Relaxed structures from a DFT study of these cases:
- the reaction C6H6O3P* + H* → C6H6 + HO3P* at a full inhibitor layer of phenylphosphonic acid (bound by PhPO3H2 + OH* → PC6H5O3* + H* + H2O; 3.3 per nm²) on amorphous HfO2 with 6.7 OH per nm²
- the reaction C6H6O3P* + H* → PhPO3H2 at a full inhibitor layer of phenylphosphonic acid (bound by PhPO3H2 + OH* → PC6H5O3* + H* + H2O; 3.3 per nm²) on amorphous HfO2 with 6.7 OH per nm²

They can include metastable forms and reference structures, such as a clean host or a free molecule. Learned potentials proposed many of the starting structures, and made any amorphous part.

A slab (C18H28Hf28O71P4), relaxed in r2SCAN+rVV10 with the first 49 atoms held:
149
Lattice="11.0452 0 0 -0.3012 10.8186 0 0 0 32.5" pbc="T T F"
H 3.936 6.808 6
O 4.147 7.473 6.655
H 0.503 1.544 7.021
H 2.618 3.776 7.005
O 1.034 0.885 7.479
O 1.971 3.436 7.627
H 6.892 8.544 7.691
O 1.544 9.102 7.869
O 9.528 8.735 8.066
Hf 3.057 7.979 8.209
H 4.377 10.627 8.22
O 2.018 6.307 8.3
O 4.565 9.685 8.312
O 6.901 8.257 8.61
Hf -0.088 9.996 8.559
O 10.165 4.413 8.75
Hf 2.333 1.742 8.914
O 4.261 1.958 8.916
Hf 1.026 4.792 8.981
H 6.879 6.044 8.958
O 9.872 0.572 9.287
O 6.962 5.309 9.578
O 7.571 2.533 9.751
Hf 8.725 8.243 9.782
O 1.72 0.124 9.932
Hf 5.617 9.168 10.042
O 1.548 3.061 10.13
Hf 8.717 4.309 10.109
O 3.958 7.954 10.117
Hf 5.618 2.347 10.356
O 9.403 6.454 10.389
O 10.53 9.066 10.431
O 5.564 0.263 10.567
Hf 8.797 1.012 10.78
O 7.66 9.826 10.836
O 0.983 5.385 10.872
O 5.046 4.194 10.951
O 6.887 7.56 10.973
O 9.74 2.813 11.216
Hf 6.206 5.764 11.69
O 1.466 8.172 11.661
Hf 0.733 10.249 11.7
Hf -0.152 6.857 11.828
Hf 0.517 3.438 11.92
O 7.726 4.499 11.956
O 4.279 2.079 12.061
O 6.846 1.814 12.203
Hf 3.387 7.977 12.179
O 5.192 9.052 12.168
O 10.038 0.179 12.218
O 1.046 1.497 12.338
O 4.172 6.123 12.351
O 10.255 5.025 12.621
O 2.842 10.172 12.584
Hf 5.214 0.309 12.695
Hf 3.974 3.932 12.805
O 9.41 8.094 12.776
Hf 7.371 8.732 12.782
O 2.052 4.039 13.227
Hf 7.572 3.135 13.52
O 6.751 6.909 13.465
O 5.795 4.403 13.627
O 6.72 10.49 13.576
O 0.475 9.878 13.69
O 0.401 6.76 13.923
Hf 10.859 1.056 13.976
O 8.937 1.772 14.087
O 0.016 3.156 14.177
O 3.017 8.089 14.23
H 5.713 4.87 14.512
O 4.432 0.203 14.65
Hf 10.172 5.051 14.623
O 3.902 2.884 14.693
O 8.206 4.788 14.684
Hf 10.125 8.575 14.718
Hf 2.295 10.067 14.656
O 6.586 1.985 14.886
O 7.942 8.73 14.875
O 1.794 1.139 14.964
Hf 1.917 3.211 15.233
Hf 8.009 0.313 15.268
O 3.213 5.365 15.278
Hf 1.861 6.903 15.348
O 9.664 10.499 15.263
Hf 7.461 6.686 15.358
O 9.51 6.785 15.605
O 0.865 8.619 15.813
Hf 4.971 1.712 15.92
O 0.774 5.036 15.985
O 5.847 5.648 15.991
O 6.417 0.072 16.562
O 0.385 2.358 16.647
O 3.067 9.539 16.722
O 8.959 1.552 16.844
H 0.312 4.882 16.829
O 9.585 4.014 16.969
Hf 4.205 5.439 17.03
O 3.114 3.517 17.066
P 10.035 2.562 17.249
O 7.287 7.662 17.282
O 6.012 2.781 17.351
O 2.546 6.709 17.365
H 6.186 10.407 17.398
O 3.89 0.964 17.731
H 8.251 4.246 17.768
H 2.919 3.084 17.905
H 2.671 7.488 17.918
P 3.332 10.33 17.946
O 4.94 7.133 18.168
O 7.505 4.494 18.423
P 6.312 7.704 18.425
P 6.223 3.623 18.586
H 10.913 0.28 18.673
O 5.023 4.535 18.8
O 6.109 9.268 18.764
H 7.653 1.161 18.954
C 10.288 2.31 19.016
H 9.06 7.418 19.203
O 3.35 9.723 19.277
C 10.75 1.052 19.42
H 5.37 9.419 19.382
H 9.707 4.272 19.676
C 7.183 1.408 19.9
C 7.062 7.07 19.914
C 6.412 2.568 20.01
C 10.076 3.298 19.974
C 8.452 7.092 20.04
C 10.991 0.788 20.76
H 5.193 6.583 20.855
H 7.65 10.504 20.916
C 7.35 0.582 21.004
C 6.271 6.62 20.97
H 0.007 10.63 21.062
C 5.799 2.885 21.223
C 9.045 6.668 21.22
C 10.309 3.028 21.319
H 5.183 3.773 21.291
H 10.124 6.676 21.314
C 10.765 1.777 21.714
H 10.123 3.798 22.059
C 6.871 6.196 22.149
C 6.749 0.908 22.215
C 5.971 2.056 22.323
C 8.254 6.221 22.275
H 10.944 1.57 22.763
H 6.258 5.837 22.968
H 6.882 0.262 23.075
H 8.718 5.888 23.196
H 5.491 2.3 23.263

A slab (C18H27Hf28O68P3), relaxed in r2SCAN+rVV10 with the first 49 atoms held:
144
Lattice="11.0452 0 0 -0.3012 10.8186 0 0 0 32.5" pbc="T T F"
H 3.936 6.808 6
O 4.147 7.473 6.655
H 0.503 1.544 7.021
H 2.618 3.776 7.005
O 1.034 0.885 7.479
O 1.971 3.436 7.627
H 6.892 8.544 7.691
O 1.544 9.102 7.869
O 9.528 8.735 8.066
Hf 3.057 7.979 8.209
H 4.377 10.627 8.22
O 2.018 6.307 8.3
O 4.565 9.685 8.312
O 6.901 8.257 8.61
Hf -0.088 9.996 8.559
O 10.165 4.413 8.75
Hf 2.333 1.742 8.914
O 4.261 1.958 8.916
Hf 1.026 4.792 8.981
H 6.879 6.044 8.958
O 9.872 0.572 9.287
O 6.962 5.309 9.578
O 7.571 2.533 9.751
Hf 8.725 8.243 9.782
O 1.72 0.124 9.932
Hf 5.617 9.168 10.042
O 1.548 3.061 10.13
Hf 8.717 4.309 10.109
O 3.958 7.954 10.117
Hf 5.618 2.347 10.356
O 9.403 6.454 10.389
O 10.53 9.066 10.431
O 5.564 0.263 10.567
Hf 8.797 1.012 10.78
O 7.66 9.826 10.836
O 0.983 5.385 10.872
O 5.046 4.194 10.951
O 6.887 7.56 10.973
O 9.74 2.813 11.216
Hf 6.206 5.764 11.69
O 1.466 8.172 11.661
Hf 0.733 10.249 11.7
Hf -0.152 6.857 11.828
Hf 0.517 3.438 11.92
O 7.726 4.499 11.956
O 4.279 2.079 12.061
O 6.846 1.814 12.203
Hf 3.387 7.977 12.179
O 5.192 9.052 12.168
O 10.028 0.172 12.206
O 1.047 1.483 12.33
O 4.167 6.116 12.332
O 2.825 10.194 12.547
O 10.301 5.03 12.644
Hf 5.213 0.292 12.666
Hf 3.987 3.934 12.838
O 9.399 8.088 12.786
Hf 7.355 8.744 12.813
O 2.067 4.022 13.258
Hf 7.599 3.143 13.517
O 6.697 6.936 13.496
O 5.807 4.369 13.645
O 6.678 10.508 13.627
O 0.439 9.845 13.655
Hf 10.83 1.039 13.948
O 0.411 6.836 13.941
O 8.906 1.715 14.069
O 0.003 3.113 14.151
O 3.103 8.145 14.203
H 5.766 4.758 14.576
O 8.212 4.827 14.582
Hf 2.241 10.044 14.579
O 4.412 0.107 14.699
Hf 10.183 5.039 14.682
Hf 10.127 8.55 14.712
O 3.914 2.837 14.775
O 7.988 8.755 14.858
O 1.762 1.091 14.954
O 6.658 2.135 15.06
Hf 1.902 3.114 15.227
O 3.441 5.567 15.18
Hf 8.068 0.283 15.332
Hf 1.947 6.913 15.304
O 9.72 10.48 15.285
Hf 7.459 6.643 15.379
O 9.513 6.792 15.621
O 1.102 8.732 15.8
Hf 5.061 1.556 15.893
O 0.899 5.059 15.854
O 6.022 5.358 16.104
O 6.465 0.073 16.577
O 9.636 4.032 16.587
O 0.45 2.394 16.69
O 9.037 1.563 16.809
H 0.746 4.965 16.803
O 2.875 3.741 17.041
Hf 4.239 5.469 16.997
P 10.045 2.663 17.144
O 7.197 7.609 17.183
O 2.43 6.657 17.339
H 7.099 3.937 17.383
H 6.066 10.258 17.383
O 4.897 2.032 17.89
H 2.679 3.286 17.865
O 4.856 7.178 17.943
H 2.545 7.423 17.909
O 7.059 3.334 18.153
P 6.18 7.902 18.298
O 5.945 9.364 18.544
P 5.617 3.095 18.736
O 4.85 4.403 18.743
H 8.34 5.982 18.814
C 10.178 2.735 18.939
H 0.728 4.19 18.884
H 8.651 1.285 19.325
C 0.116 3.548 19.512
H 6.021 0.397 19.756
C 9.406 1.924 19.767
C 7.89 6.253 19.763
C 6.826 7.156 19.798
C 5.841 2.468 20.374
C 6.028 1.099 20.584
C 0.336 3.539 20.882
H 9.21 5.008 20.903
C 8.389 5.713 20.942
C 6.261 7.5 21.03
C 9.614 1.924 21.142
H 5.433 8.2 21.056
H 1.11 4.166 21.31
H 5.697 4.42 21.268
C 5.847 3.362 21.445
C 10.605 2.722 21.7
H 9.004 1.291 21.775
C 6.226 0.634 21.877
H 6.083 10.394 22.043
C 7.836 6.076 22.164
C 6.767 6.966 22.208
C 6.045 2.883 22.733
H 10.776 2.708 22.771
C 6.234 1.523 22.948
H 8.235 5.658 23.081
H 6.329 7.246 23.159
H 6.052 3.575 23.566
H 6.388 1.153 23.955
